Calculated properties

[rev-vdW-DF2] H adatom on mixed-terminated (Ru/Si) CsCl-type RuSi(110) in the presence of 3.1 adsorbed Cl per nm², cell cross-section 0.97 nm^2: shortest bond from adsorbate H to surface Ru = 1.64 Å
[PBE0-D3(BJ) on r2SCAN+rVV10 geometries] PSG with a cation fraction P/(P + Si) of 1/9 (model Si₃₂P₄O₇₄), reaction Si-O + H2S → Si-SH + H-O of one molecule with one Si-O bond, site-averaged over 3 representative bonds (remark: the same calculation in r2SCAN+rVV10 missed its lab check on reaction energies; the glass is a bond-switching model): reaction energy (from the free gas and the empty glass, negative if favourable) = 1.25 eV
[harmonic transition-state theory on r2SCAN+rVV10//rev-vdW-DF2] reaction Rh(CH2CHCHCH2)(Cp)* → Rh(CH2CHCCH2)(Cp)* + H* on Rh(211) precovered with 7.3 CO per nm², cell cross-section 1.78 nm^2 (remark: the same calculation in rev-vdW-DF2 missed its lab check on clean surfaces' barriers; the slab's lower magnetic state isn't used; may be too fast, as any rise to the separated fragments isn't counted): log10 of the forward rate constant in s⁻¹ (200 °C) = 5.1, log10 of the forward rate constant in s⁻¹ (300 °C) = 6.5, log10 of the forward rate constant in s⁻¹ (400 °C) = 7.5, log10 of the reaction probability per collision from the gas (300 °C, if the layer doesn't block it) = 0.0
[TASK] Ti on Si's site near the interface of SiO2 on the polar faces of 4H-SiC, 1.3 Å into the 4H-SiC from interface 2, the C face, (000-1), of 4H-SiC against SiO2, at a site bonded to 4 C (remark: one site in one model; includes a wider rearrangement of the stack; its depth differs with its charge): effective correlation energy U (charge -1) = -1.28 eV
[transition-state theory on RPBE//r2SCAN+rVV10] otherwise H-covered Ge(001)-2×1, reaction AsH2* + H* → AsH* + H2(g) (elimination from an adsorbed fragment; the group's H leaves with the other site's H) at the two atoms of one dimer (Ge-AsH2 and Ge-H), 2.56 nm² cell (remark: not checked against measurements): log10 of the rate constant of crossing the barrier in s⁻¹ (300 °C) = 1.1, log10 of the rate constant of crossing the barrier in s⁻¹ (400 °C) = 3.1, log10 of the rate constant of crossing the barrier in s⁻¹ (500 °C) = 4.5
[r2SCAN meta-GGA] additional zinc atom in an a-C:H matrix with 36 atomic percent hydrogen, charge q = 0, average of all cells (remark: the glass is a bond-switching model): Bader charge of Zn (at the transition state of migration) = 0.53 e, distance from Zn to its nearest atom (at the transition state of migration) = 1.76 Å, strain energy of the glass (at the transition state of migration) = 1.54 eV
[rev-vdW-DF2] SiH3N(CH3)2 adsorbed on Si-terminated tetragonal WSi2(112) precovered with 8.0 Cl per nm², 1.24 nm² cell (remark: the surface itself rearranges; the layer has a lower arrangement that the search missed; may include a further rebuilding of the surface): net Bader charge on the adsorbate = 0.18 e, work function change on adsorption = -0.57 eV, highest harmonic wavenumber of the adsorbate = 3025 cm-1
[PBEsol ΔSCF on r2SCAN+rVV10 geometries] bare W(110), Cl atom (in Cl3Si; bonded to Si, and to W of the surface; one of 2 alike) of the adsorbed product of the step SiCl4 → SiCl3* + Cl*, coverage 0.88 per nm² (remark: not checked against measurements; the product may have lower forms): core-level Cl 2p3/2 binding-energy shift (relative to Cl bonded to Si in gaseous SiCl4, after adding the adsorbate-free surface's work function) = -2.47 eV
[DFT-LDA] bilayer In₂S₃ in the α-In₂Se₃ structure with oppositely polarized layers (tetrahedral sides inward, AcBbA BcCaB stacking), at 1 GPa vertical pressure, sites listed from the bottom up, capitals for anions (remark: not checked against measurements; a layer's own planes slip at some shifts, so it may keep its form only by symmetry): valence band maximum relative to the vacuum above = -7.173 eV, conduction band minimum relative to the vacuum above = -6.247 eV
[r2SCAN+rVV10] low-cristobalite SiO₂(101) (NH₂ coverage: 4.9 nm⁻²), band of the scissor of NH2 bonded to Si (7 modes per cell) at the reacting site before the step N-H* + HfCl4 → N-HfCl3* + HCl, supercell cross-section 1.6 nm² (remark: such values missed their lab check in r2SCAN+rVV10; one of several forms of this termination): harmonic wavenumber (as seen by a field normal to the surface) = 1583 cm-1, harmonic wavenumber (as seen by a field parallel to the surface) = 1577 cm-1
[PBEsol ΔSCF on r2SCAN+rVV10 geometries] Ir(111) slab with a p(2×2) array of O adatoms in threefold fcc positions (¼ monolayer), Si atom (bonded to C and 3 Cl) of intact adsorbed SiMeCl3, θ = 0.98 nm⁻² (remark: not checked against measurements; at best metastable, as a reacted form is lower): core-level Si 2p3/2 binding-energy shift (relative to Si bonded to C and 3 Cl in gaseous SiMeCl3, after adding the adsorbate-free surface's work function) = -0.95 eV
[r2SCAN+rVV10] amorphous Zr2Al2O7, reaction Zr-O + HBr → Zr-Br + H-O of one molecule with one Zr-O bond, at one 2.17 Å bond picked for a low transition state and for a low product, with the attacked Zr bonded to 7 O, and the leaving O to 1 Al and 2 Zr at angles of 99° and 138° to the bond, before the molecule comes (remark: a learned potential made the glass): Bader charge of the attacked Zr = 2.66 e, Bader charge of the leaving O = -1.44 e
[HSE06 hybrid DFT] Hf₀.₅Zr₀.₅O₂ (polar orthorhombic, Pca2_1) with Sr on 3.12% of cation sites and O-site vacancies of which 1.56% of O sites are compensating and 1.56% uncompensated, at zero stress, single quasirandom Zr₁₆Hf₁₅SrO₆₂ supercell without domain walls, tensor axes: 1 long axis, 3 along P (P = 0 in fluorite) (remark: not checked against measurements): elastic constant C44 = 84 GPa, elastic constant C55 = 72 GPa, elastic constant C66 = 113 GPa
[r2SCAN molecular dynamics] GaP in F-43m, recoiling P atom, bonded to 4 Ga, 144-atom cell at 0 K, kicked along [0.17 -1 0.01], 48° from pointing at a bonded neighbour, on a line that passes 1.6 Å from the Ga atom 4.2 Å ahead (remark: not checked against measurements; from the kinematics of one head-on collision with a free atom): minimum H ion energy to give the threshold recoil (for any lasting damage) = 134 eV, minimum He ion energy to give the threshold recoil (for any lasting damage) = 40.5 eV, minimum B ion energy to give the threshold recoil (for any lasting damage) = 21.4 eV, minimum F ion energy to give the threshold recoil (for any lasting damage) = 17.4 eV, minimum Ar ion energy to give the threshold recoil (for any lasting damage) = 16.7 eV, minimum As ion energy to give the threshold recoil (for any lasting damage) = 19.8 eV
[r2SCAN meta-GGA] interstitial H in amorphous In-Si-Zn oxide (In:Si:Zn = 3:1:2), Fermi level at the conduction band minimum, against ½H2 (remark: a learned potential made the glass; the activation energy is too high, to judge by measurements on In-Ga-Zn oxides): standard deviation over samples of the lowest formation energy plus long-range migration barrier (charge +1) = 0.07 eV
[HSE06 ΔSCF on r2SCAN+rVV10 geometries] hydroxylated anatase TiO₂(001) at a terminal OH coverage of 4.7 nm⁻², N atom (in C11H24N3Zr; bonded to 2 C and Zr; N-C 1.44 to 1.45 Å, N-Zr 2.02 Å) of reacted ZrCp(NMe2)3 (turned into C11H24N3Zr (with H from the slab, on O)), θ = 0.78 nm⁻² (remark: its lab check passed, but had no case like this; the real surface's full reconstruction is left out; other products may be lower): core-level N 1s binding energy (from the vacuum level of the adsorbate-free surface, calibrated to one measured line) = 402.86 eV
[RPBE on rescaled r2SCAN geometries] tantalum (Ta) in Im3̄m, Pᵢ, P_P2 = 1 bar, solid solution only, compounds not considered (remark: not checked against measurements; beyond the dilute limit, so only a formal value): log10 of the solubility in P atoms per host atom (100 °C) = -0.4
[r2SCAN+rVV10] layered hexagonal (held flat) AlN with Mg on 16.7% of the cation sites and Zr on 16.7% of the cation sites, clamped to the wurtzite phase's (0001) plane at -1% biaxial strain, one quasi-random Al32Mg8Zr8N48 cell (remark: not checked against measurements): energy relative to the wurtzite film = 321.7 meV per formula unit
[r2SCAN on HSE06 geometries] hafnon (hafnium silicate), Y_Hf, charge 0, spin 1/2, about C1 symmetry, nucleus: O with 1 Si at 1.64 Å and 2 Hf at 2.14 to 2.26 Å, 2.66 Å from the atom with the most spin (remark: the defect's images may have set the spin's place): quadrupole coupling eQVzz/h of ¹⁷O = 3.19 MHz, net spin on the atom (in its Voronoi cell) = 0.016 electrons
[DD-r2SCAN] IGZO (InGaZnO₄) in P2/m, Sn_In–W_In pair, cation-ordered, two In sites, one 6-fold O-coordinated at a mean 2.19 Å, the other 6-fold O-coordinated at a mean 2.19 Å, total moment 1 μB (charge +3) and 2 μB (charge +2), metastable at charge +2 (remark: the pair isn't bound at some charges; such values missed their lab check): emission width at 0 K (hole capture at charge +2) = 0.53 eV
[r2SCAN+rVV10] single Sr atom on freestanding monolayer 1H-WS₂ with one W and three adjacent S atoms removed from the upper face, binding site reached from above the sheet: Bader charge of Sr = 1.55 e, Hirshfeld moment of Sr = 0.00 μB, net spin moment = 0.0 μB, shortest Sr-S distance = 3.04 Å, shortest Sr-W distance = 3.28 Å
[LAK on r2SCAN geometries] amorphous Ga₂O₃, O atom (bonded to 3 Ga; 3.57 Å from the defect) at an O vacancy (charge +2; the missing O was bonded to 3 Ga; nearest metals Ga at 1.9 Å, Ga at 2.2 Å, Ga at 2.9 Å, Ga at 3.0 Å and Ga at 3.2 Å) (remark: such values missed their lab check; a learned potential made the glass; includes a lasting rearrangement of the glass): quadrupole coupling C_Q of ¹⁷O = -3.86 MHz
[transition-state theory on rev-vdW-DF2//r2SCAN+rVV10] clean Si0.5Ge0.5(001)-2×1, strained to the lattice of Si (−2.0%), reaction N (adatom) + Si (top layer) → N (top layer) + Si (adatom) (an adatom's exchange into the top layer), 2.36 nm² cell (remark: not checked against measurements; a bare dimer is flat rather than buckled in some state; may be too high, as neighbouring dimers tilt alike at a saddle; one random arrangement of the alloy): log10 of the rate constant of crossing the barrier in s⁻¹ (from an intermediate, 400 °C) = 5.8, log10 of the rate constant of crossing the barrier in s⁻¹ (from an intermediate, 600 °C) = 7.5, log10 of the rate constant of crossing the barrier in s⁻¹ (from an intermediate, 800 °C) = 8.6, log10 of the rate constant of crossing the barrier in s⁻¹ (from an intermediate, 1000 °C) = 9.4
[RPBE] Ru monomer at an A step (square microfacet) on Os(0001): energy at the step's foot relative to the terrace = -1.240 eV
[HSE06+D3(BJ)] O dangling bond (backed by one Al) with Cl in place of the O near the interface of amorphous Al₂O₃ on monolayer MoS₂, 0.3 angstroms inside the Al₂O₃ (amorphous) from interface 2 (remark: one site in one model; includes a wider rearrangement of the stack; not checked against measurements): passivation reaction energy (negative if exothermic) exchanging atoms with Cl2 molecules and O2 molecules (Fermi level at mid-gap of monolayer MoS2) = -0.48 eV
[harmonic transition-state theory on r2SCAN+rVV10//rev-vdW-DF2] SiH₃N(CH₃)₂* dissociation into SiH₂N(CH₃)₂* and H* on Si-terminated NbSi₂(101̄2) with 5.2 preadsorbed I atoms per nm², cell cross-section 1.53 nm^2 (remark: the same calculation in rev-vdW-DF2 missed its lab check on clean surfaces' barriers; an adsorbed state may be short-lived; the surface itself rearranges; the layer rearranges into a higher form than its reference, and a lower one may exist; no saddle, as the path falls straight to the products; may be too fast, as any rise to the separated fragments isn't counted): log10 of the forward rate constant in s⁻¹ (200 °C) = 11.8, log10 of the forward rate constant in s⁻¹ (300 °C) = 12.0, log10 of the forward rate constant in s⁻¹ (400 °C) = 12.2
[r2SCAN meta-GGA] iron monoaluminide (FeAl) in Pm3̄m, pure shear stress on the (110) plane in the [001] direction (remark: a lower, probably false magnetic state was set aside): shear modulus (at small strain) = 163 GPa
[r2SCAN+rVV10] a single Ag adatom on bare TiC(100): distance to the nearest C atom (at the easiest hop's saddle) = 2.46 Å, height above the clean surface's outermost atom (at the easiest hop's saddle) = 2.01 Å, Bader charge (at the easiest hop's saddle) = 0.23 e, magnitude of its Hirshfeld spin moment (at the easiest hop's saddle) = 0.00 μB
[r2SCAN meta-GGA] silicon (Si) in Fd3̄m, Re on Si's site at the perfect screw dislocation, Burgers vector 1/2⟨110⟩, line along ⟨110⟩, core structure: glide set, reconstructed with a double period, one defect per 15.4 Å of line (remark: this method missed its lab check): binding energy to the dislocation (positive if they attract, Fermi level 0.21 eV above the valence band) = 0.90 eV, binding energy to the dislocation (positive if they attract, Fermi level 0.57 eV above the valence band) = 0.86 eV
[r2SCAN ΔSCF on r2SCAN+rVV10 geometries] TiN(100) (clean surface), surface Ti atom (bonded to H and 5 N, and to B of the adsorbate; 0.1 Å below the adsorbate-free surface's top heavy atom; one of 2 alike) beside intact adsorbed BH3, θ = 0.86 nm⁻² (remark: its lab check passed, but had no case like this; its calibration, in a metal, may not carry over): core-level Ti 2p3/2 binding energy (from the Fermi level, calibrated to one measured line) = 454.83 eV
[r2SCAN-D4//ωB97X-D3(BJ)] gas-phase dissociative electron attachment e⁻ + MnCp(CO)2(PH3) → Mn(CO)2(PH3)⁻ + Cp (remark: not checked against measurements; the double hybrid and the other functionals disagree): thermochemical threshold energy at 0 K = 3.57 eV
[harmonic transition-state theory on optB88-vdW//rev-vdW-DF2] reaction Ru(dmbd)(CO)3* → Ru(dmbd)(CO)2* + CO* on Al-terminated RuAl(100) precovered with 1.2 dmbd per nm², 1.61 nm² cell, dmbd: 2,3-dimethylbutadiene (remark: the same calculation in rev-vdW-DF2 missed its lab check on clean surfaces' barriers; the barrier may be far too high, as the path may not begin at the reactant's lowest pose; the saddle has no imaginary mode on a rigid slab; may be too fast, as any rise to the separated fragments isn't counted): log10 of the forward rate constant in s⁻¹ (200 °C) = 0.8, log10 of the forward rate constant in s⁻¹ (300 °C) = 2.6, log10 of the forward rate constant in s⁻¹ (400 °C) = 3.8